DFT (PBEsol) gives the (11-20) face of trigonal MnO₆SrTe [P312, trigonal] (7.6 Å thick film) a largest local spin magnetic moment μ_spin of 2.478 μB.
HSE06 hybrid DFT gives monoclinic Pt-Ni-Al compound Pt₂Ni₃Al₅ [P2/m, monoclinic] a D(E) averaged from about 0.2 eV below to about 0.2 eV above E_F of 0.280 states/eV per atom.
DFT-LDA predicts that the (010) face of monoclinic SrAgBiSe₃ (strontium silver bismuth selenide) [P2₁/m, monoclinic] (6.3 Å thick film) has an ionization potential of 5.00 eV.
HSE06 hybrid DFT gives Sn substituting for Si in Sr2SiO4 [Fddd] (1 in 6) a calculated max. energy gap near E_F of 5.077 eV and a calculated energy of the lowest unoccupied state relative to the highest occupied state of 5.077 eV.
r2SCAN meta-GGA predicts that Zr substituting for Ti in HfTiIr4Zn2 [P4/mmm] (1 in 4) (remark: doubtful: the average over energy may be far from the value at the Fermi level itself, and can even change the other way) has a D(E) averaged from about 0.4 eV below to about 0.4 eV above E_F of 0.173 states/eV per atom.
HSE06 hybrid DFT gives monoclinic Ca-Mg-Ga compound CaMg₅Ga₂ [C2/m, monoclinic] a D(E) averaged from about 0.4 eV below to about 0.4 eV above E_F of 0.315 states/eV per atom.
r2SCAN+rVV10 gives the point defect Te_As (site 1 of 2) in monoclinic As₂GaIn₆P₅ [Cm, monoclinic] (1 of 6 replaced) a substitution energy of 0.95 eV.
HSE06 hybrid DFT gives orthorhombic Sc₄TaS₂ (scandium tantalum sulfide) [Cmcm, orthorhombic] a calculated band gap E_g of 0.00 eV.